PBEsol on HSE06 geometries predicts that In on Hf's site next to In on Hf's site in monoclinic HfO2 [P21/c] (charge -1, spin 1/2, about C1 symmetry, nucleus: O with 2 Hf at 2.01 to 2.13 Å and 1 In at 2.11 Å, 2.78 Å from the atom with the most spin) (remark: this charge is never the stable one) has an isotropic ¹⁷O hyperfine coupling a of -7.37 MHz, an axial ¹⁷O hyperfine coupling b (A∥ = a + 2b) of -12.3 MHz, a quadrupole coupling eQVzz/h of ¹⁷O of -1.97 MHz and a net spin on the atom (in its Voronoi cell) of 0.078 electrons.